Simulation summary

crystal, space group, case, method, remark, result, measured
tetragonal CaMnRhP₂ (calcium manganese rhodium phosphide), No. 119, "(100) slab, 7.9 Å thick film", PBEsol+DMFT, -, calculated energy band gap 0.0 eV, -
tetragonal Rh₂WO₆ (rhodium tungsten oxide), No. 136, "(001) slab, 4.5 Å thick film", BLYP, -, electron work function 4.6 eV, -
rhombohedral Ta-V-Rh compound Ta₃V₃Rh₂(101̄0), No. 155, 6.0 Å thick film, DFT (r2SCAN), -, γ_surf 3.0 J/m², -
monoclinic Rb₃FeO₃ (rubidium iron oxide), No. 12, "Ni_Fe, substitution level 1/4", hybrid DFT (HSE06), -, calculated max. energy gap near EF 3.016 eV; calculated occupied-unoccupied gap 3.016 eV; net μ_spin per cell 2 Bohr magnetons; largest single-site spin moment (m_max) 3.861 Bohr magnetons, -
tetragonal Ga₅PAs₂Sb₂(100), No. 119, 4.1 Å thick film, r²SCAN+SOC, doubtful: it includes the strain energy of another functional's geometry, γ_surf 0.5 J/m², -
orthorhombic Pb₇Se₄Te₃, No. 71, "Hᵢ×, 28-atom cell, chemical potentials of the pure elements", PET-MAD-S 1.6 (machine-learned potential), -, formation energy 1.3 eV, -
triclinic In₆P₂As₃Sb, No. 1, "V_P× (site 2 of 2), 24 atoms/cell", BEEF-vdW, -, calculated occupied-unoccupied gap 0.000 eV, -
triclinic MgPd₄As₂ (magnesium palladium arsenide), No. 1, "V_As× (site 2 of 4), 28-atom cell, chemical potentials of the pure elements", DFT (r2SCAN), -, formation energy 1.3 eV, -
rhombohedral Cs₄RbCuSb₂ (cesium rubidium copper antimonide), No. 166, "V_Sb×, 32 atoms/cell", DFT (LDA), -, calculated max. energy gap near EF 0.607 eV; calculated occupied-unoccupied gap 0.000 eV, -
tetragonal Ca₂IrInN (calcium iridium indium nitride), No. 123, "Mn_Ir, substitution level 1/6", DFT-PBEsol, -, "near-Fermi-level density of states (DOS, window half-width ≈ 0.4 eV) 0.455 states/eV per atom; DOS spin polarization near EF -3.50 %; largest single-site spin moment (m_max) 1.353 Bohr magnetons", -
trigonal Au-Ag-In compound Au₃Ag₂In₄(112̄0), No. 156, 6.7 Å thick film, DFT (r2SCAN), doubtful, "near-Fermi-level density of states (DOS, window half-width ≈ 0.2 eV) 0.439 states/eV per atom", -
B8 aluminum arsenide, -, "Cl_As, substitution level 1/18", DFT (r2SCAN), -, ΔE_sub -1.1 eV, -
Rh2O3, Pbcn, "S substituting for O (site 1 of 2), 1 in 24", hybrid DFT (HSE06), -, calculated max. energy gap near EF 2.378 eV; calculated occupied-unoccupied gap 2.378 eV, "undoped Rh2O3 (Rh2O3-I, corundum, R-3c): optical gap 1.22 eV (indirect, weak transition near 830 nm, reflectance)"
Nb4MnFe5Al2, Amm2, -, MS1, -, "near-Fermi-level density of states (DOS, window half-width ≈ 0.4 eV) 0.721 states/eV per atom; DOS spin polarization near EF 20.86 %; largest single-site spin moment (m_max) 2.251 Bohr magnetons", -
trigonal Sc₆PtTe₂ (scandium platinum telluride), No. 157, "Scᵢ×, 27 atoms/cell", DFT-PBEsol, -, "near-Fermi-level density of states (DOS, window half-width ≈ 0.4 eV) 1.000 states/eV per atom", -
MoPd2Ge3, Pmc21, -, hybrid DFT (HSE06), doubtful: it includes the strain energy of another functional's geometry, formation energy per atom -0.4 eV atom⁻¹, -
rhombohedral Mg₂ScTi₃S₈ (magnesium scandium titanium sulfide), No. 166, "N_S (next to 1 Mg and 3 Ti), substitution level 1/16", r²SCAN+SOC, -, ΔE_sub 0.7 eV, -
monoclinic In₈Au₂Ir₂Ca₃Sr, No. 8, -, DFT (r2SCAN), -, formation energy per atom -0.6 eV atom⁻¹, -
triclinic Lu₄Sc₂IrO₁₂ (lutetium scandium iridium oxide), No. 1, -, mBEEF, -, total magnetic moment per atom 0.2 μ_B/atom, -
monoclinic Cd₄Mg₂S₂Te₃Se, No. 5, -, DFT (LDA), doubtful: the cell and its end members may not have kept one structure, ΔE_mix vs. Immm MgCd₂SSe₂ and Immm MgCd₂STe₂ 7.170 meV/atom, -
CdI2-type zirconium ditelluride, -, "Y_Zr, substitution level 1/9", r²SCAN+D3(BJ), -, "near-Fermi-level density of states (DOS, window half-width ≈ 0.4 eV) 0.210 states/eV per atom", -
trigonal Ag-Cu compound Ag₂Cu, No. 164, -, BEEF-vdW, -, "near-Fermi-level density of states (DOS, window half-width ≈ 0.4 eV) 0.277 states/eV per atom", -
tetragonal Y-Rh-Zn compound Y₃RhZn₂, No. 123, "V_Y× (8-fold site), 24-atom cell, chemical potentials of the pure elements", MS1, doubtful: it includes the strain energy of another functional's geometry, formation energy 2.5 eV, -
tetragonal W-Ru-Pt compound WRu₂Pt, No. 123, -, DFT (r2SCAN), -, "near-Fermi-level density of states (DOS, window half-width ≈ 0.4 eV) 0.530 states/eV per atom", -